Computed values

Q: What does PET-MAD-S 1.6 (machine-learned potential) give for tetragonal Cs2IN3 [P4/mbm, tetragonal]?
A: The stiffness matrix element C44 is 8.94 GPa, the largest normal-mode wavenumber at the simulation cell's Brillouin-zone center is 2115 1/cm, the VRH Poisson's ratio is 0.245, the longitudinal wave velocity of the polycrystalline aggregate is 2.585 km/s, the aggregate shear-wave velocity VS is 1.502 km/s and the elastic-constant Debye temperature TD is 159.0 K.

Q: What does DFT-LDA give for tetragonal Al4As2NSb [I-4, tetragonal]?
A: The stiffness matrix element C44 is 60.74 GPa, the VRH Poisson's ratio is 0.274, the longitudinal wave velocity of the polycrystalline aggregate is 5.972 km/s, the aggregate shear-wave velocity VS is 3.334 km/s and the elastic-constant Debye temperature TD is 409.8 K.

Q: What does GGA-PBEsol give for Li2Zn2PSb [R3m]?
A: The stiffness matrix element C44 is 36.44 GPa, the VRH Poisson's ratio is 0.237, the longitudinal wave velocity of the polycrystalline aggregate is 4.764 km/s, the aggregate shear-wave velocity VS is 2.797 km/s and the elastic-constant Debye temperature TD is 352.4 K.

Task: estimate the MACE-MPA-0 (machine-learned potential) result for tetragonal Au2Nb2V [I4/mmm, tetragonal].
Answer: stiffness matrix element C44 50.93 GPa, VRH Poisson's ratio 0.371, longitudinal wave velocity of the polycrystalline aggregate 4.303 km/s, aggregate shear-wave velocity VS 1.948 km/s and elastic-constant Debye temperature TD 253.6 K

Task: estimate the PET-MAD-S 1.6 (machine-learned potential) result for RhZn2Ga [P4/mmm].
Answer: stiffness matrix element C44 61.89 GPa, VRH Poisson's ratio 0.352, longitudinal wave velocity of the polycrystalline aggregate 4.492 km/s, aggregate shear-wave velocity VS 2.149 km/s and elastic-constant Debye temperature TD 300.6 K

Q: What does PET-OMat-S (machine-learned potential) give for hexagonal Ti2Zn [P-62m, hexagonal] (remark: doubtful: the cell is unstable against strain in DFT)?
A: The stiffness matrix element C44 is 38.91 GPa, the VRH Poisson's ratio is 0.388, the longitudinal wave velocity of the polycrystalline aggregate is 4.862 km/s, the aggregate shear-wave velocity VS is 2.077 km/s and the elastic-constant Debye temperature TD is 275.6 K.

Q: What does MACE-MPA-0 (machine-learned potential) give for rhombohedral EuGe2Ir [R-3m, rhombohedral]?
A: The stiffness matrix element C44 is 47.33 GPa, the VRH Poisson's ratio is 0.327, the longitudinal wave velocity of the polycrystalline aggregate is 3.377 km/s, the aggregate shear-wave velocity VS is 1.711 km/s and the elastic-constant Debye temperature TD is 208.1 K.

Q: What does MACE-MPA-0 (machine-learned potential) give for rhombohedral AgAu2Zn [R-3m, rhombohedral]?
A: The stiffness matrix element C44 is 25.45 GPa, the VRH Poisson's ratio is 0.411, the longitudinal wave velocity of the polycrystalline aggregate is 3.033 km/s, the aggregate shear-wave velocity VS is 1.180 km/s and the elastic-constant Debye temperature TD is 153.8 K.

Task: estimate the PET-OMat-S (machine-learned potential) result for trigonal ordered MnSe0.125Te0.875 [P3m1, trigonal] (remark: not the ground state).
Answer: stiffness matrix element C44 10.25 GPa, VRH Poisson's ratio 0.377, longitudinal wave velocity of the polycrystalline aggregate 3.337 km/s, aggregate shear-wave velocity VS 1.481 km/s and elastic-constant Debye temperature TD 157.6 K

Q: What does PET-OMAD-S (machine-learned potential) give for tetragonal Al2SSi [I-42d, tetragonal]?
A: The stiffness matrix element C44 is 40.88 GPa, the VRH Poisson's ratio is 0.290, the longitudinal wave velocity of the polycrystalline aggregate is 7.028 km/s, the aggregate shear-wave velocity VS is 3.822 km/s and the elastic-constant Debye temperature TD is 456.4 K.

Task: estimate the DFT-LDA result for rhombohedral CuSe2Y [R-3m, rhombohedral].
Answer: stiffness matrix element C44 -1.97 GPa

Task: estimate the optB88-vdW result for hexagonal rubidium dichloroiodide (RbICl2) [P6_3/mmc, hexagonal].
Answer: stiffness matrix element C44 -1.31 GPa

Q: What does SevenNet-l3i5 (machine-learned potential) give for NaMgCuF6 [P312]?
A: The stiffness matrix element C44 is 16.59 GPa, the VRH Poisson's ratio is 0.289, the longitudinal wave velocity of the polycrystalline aggregate is 4.497 km/s, the aggregate shear-wave velocity VS is 2.451 km/s and the elastic-constant Debye temperature TD is 348.0 K.

Task: estimate the GGA-PBEsol result for TaRh3Zn2 [P4/mmm].
Answer: stiffness matrix element C44 88.57 GPa, VRH Poisson's ratio 0.348, longitudinal wave velocity of the polycrystalline aggregate 4.970 km/s, aggregate shear-wave velocity VS 2.398 km/s and elastic-constant Debye temperature TD 332.2 K

Task: estimate the rigid-ion Morse (force field) result for tetragonal Li2O2Sr [I4_1/amd, tetragonal].
Answer: stiffness matrix element C44 20.19 GPa, VRH Poisson's ratio 0.304, longitudinal wave velocity of the polycrystalline aggregate 5.513 km/s, aggregate shear-wave velocity VS 2.924 km/s and elastic-constant Debye temperature TD 404.9 K

Q: What does EAM (force field) give for CoNiCu [P4mm]?
A: The stiffness matrix element C44 is 103.8 GPa, the VRH Poisson's ratio is 0.305, the longitudinal wave velocity of the polycrystalline aggregate is 5.316 km/s, the aggregate shear-wave velocity VS is 2.813 km/s and the elastic-constant Debye temperature TD is 417.7 K.

Q: What does MACE-MPA-0 (machine-learned potential) give for trigonal Ag2Mg6Pd [P-3m1, trigonal]?
A: The stiffness matrix element C44 is 14.88 GPa, the VRH Poisson's ratio is 0.343, the longitudinal wave velocity of the polycrystalline aggregate is 4.101 km/s, the aggregate shear-wave velocity VS is 2.005 km/s and the elastic-constant Debye temperature TD is 250.6 K.

Q: What does PET-OMAD-S (machine-learned potential) give for chalcopyrite As2MgSn [I-42d, tetragonal]?
A: The stiffness matrix element C44 is 28.58 GPa, the largest normal-mode wavenumber at the simulation cell's Brillouin-zone center is 280.5 1/cm, the VRH Poisson's ratio is 0.316, the longitudinal wave velocity of the polycrystalline aggregate is 4.154 km/s, the aggregate shear-wave velocity VS is 2.153 km/s and the elastic-constant Debye temperature TD is 237.5 K.

Task: estimate the MACE-MPA-0 (machine-learned potential) result for La2AuO2 [I4/mmm].
Answer: stiffness matrix element C44 20.68 GPa and VRH Poisson's ratio 0.300

Task: estimate the GFN1-xTB (tight binding) result for tetragonal In8NP7 [P-4m2, tetragonal].
Answer: stiffness matrix element C44 32.73 GPa, VRH Poisson's ratio 0.330, empirically estimated Vickers hardness 3.865 GPa, longitudinal wave velocity of the polycrystalline aggregate 4.628 km/s, aggregate shear-wave velocity VS 2.332 km/s and elastic-constant Debye temperature TD 265.0 K

Q: What does r²SCAN give for cubic AgAuMgZr [F-43m, cubic]?
A: The stiffness matrix element C44 is 56.16 GPa, the VRH Poisson's ratio is 0.353, the longitudinal wave velocity of the polycrystalline aggregate is 4.203 km/s, the aggregate shear-wave velocity VS is 2.002 km/s and the elastic-constant Debye temperature TD is 252.4 K.

Q: What does MACE-MPA-0 (machine-learned potential) give for In2AlPSb2 [I-4m2]?
A: The stiffness matrix element C44 is 30.34 GPa, the VRH Poisson's ratio is 0.310, the empirically estimated Vickers hardness is 3.387 GPa, the longitudinal wave velocity of the polycrystalline aggregate is 4.114 km/s, the aggregate shear-wave velocity VS is 2.160 km/s and the elastic-constant Debye temperature TD is 230.0 K.

Q: What does PET-OMAD-S (machine-learned potential) give for InPtPd2 [P4/mmm]?
A: The stiffness matrix element C44 is 75.75 GPa, the VRH Poisson's ratio is 0.357, the longitudinal wave velocity of the polycrystalline aggregate is 4.138 km/s, the aggregate shear-wave velocity VS is 1.954 km/s and the elastic-constant Debye temperature TD is 261.3 K.

Q: What does PET-OMat-S (machine-learned potential) give for trigonal ordered W0.5Mo0.5SiC2 [P3m1, trigonal]?
A: The stiffness matrix element C44 is 37.98 GPa, the VRH Poisson's ratio is 0.350, the longitudinal wave velocity of the polycrystalline aggregate is 6.710 km/s, the aggregate shear-wave velocity VS is 3.226 km/s and the elastic-constant Debye temperature TD is 476.9 K.

Q: What does PET-MAD-S 1.6 (machine-learned potential) give for Sr2AgO2Cl [R-3m]?
A: The stiffness matrix element C44 is 15.68 GPa, the VRH Poisson's ratio is 0.344, the longitudinal wave velocity of the polycrystalline aggregate is 4.294 km/s, the aggregate shear-wave velocity VS is 2.097 km/s and the elastic-constant Debye temperature TD is 249.4 K.

Task: estimate the PET-OMat-S+D3(BJ) (machine-learned potential) result for trigonal Cd2Mg3Te6Zn [P3m1, trigonal].
Answer: stiffness matrix element C44 9.90 GPa, VRH Poisson's ratio 0.364, longitudinal wave velocity of the polycrystalline aggregate 3.412 km/s, aggregate shear-wave velocity VS 1.576 km/s and elastic-constant Debye temperature TD 165.2 K

Task: estimate the PET-MAD-S 1.6 (machine-learned potential) result for trigonal Ge4Pb3Sn [P3m1, trigonal].
Answer: stiffness matrix element C44 16.92 GPa, VRH Poisson's ratio 0.325, longitudinal wave velocity of the polycrystalline aggregate 3.144 km/s, aggregate shear-wave velocity VS 1.601 km/s and elastic-constant Debye temperature TD 169.6 K

Q: What does MACE-MPA-0 (machine-learned potential) give for tetragonal In3Ti [I4/mmm, tetragonal]?
A: The stiffness matrix element C44 is 26.51 GPa, the VRH Poisson's ratio is 0.317, the longitudinal wave velocity of the polycrystalline aggregate is 3.898 km/s, the aggregate shear-wave velocity VS is 2.019 km/s and the elastic-constant Debye temperature TD is 242.9 K.

Q: What does GGA-PBEsol give for cubic Co4NbNi [F-43m, cubic]?
A: The stiffness matrix element C44 is 100.0 GPa, the largest single-site spin moment (m_max) is 0.962 Bohr magnetons, the VRH Poisson's ratio is 0.318, the longitudinal wave velocity of the polycrystalline aggregate is 6.229 km/s, the aggregate shear-wave velocity VS is 3.219 km/s and the elastic-constant Debye temperature TD is 476.0 K.

Task: estimate the MACE-MPA-0 (machine-learned potential) result for tetragonal Cu2GaS4Sc [I-4, tetragonal].
Answer: stiffness matrix element C44 26.30 GPa, VRH Poisson's ratio 0.369, longitudinal wave velocity of the polycrystalline aggregate 4.988 km/s, aggregate shear-wave velocity VS 2.270 km/s and elastic-constant Debye temperature TD 279.2 K

Q: What does PET-MAD-S 1.6 (machine-learned potential) give for tetragonal CaLiSb [P4/nmm, tetragonal]?
A: The stiffness matrix element C44 is 29.81 GPa, the VRH Poisson's ratio is 0.215, the longitudinal wave velocity of the polycrystalline aggregate is 4.420 km/s, the aggregate shear-wave velocity VS is 2.663 km/s and the elastic-constant Debye temperature TD is 299.6 K.

Q: What does GGA-PBEsol give for cubic InIrMgZr [F-43m, cubic]?
A: The stiffness matrix element C44 is 97.48 GPa and the VRH Poisson's ratio is 0.335.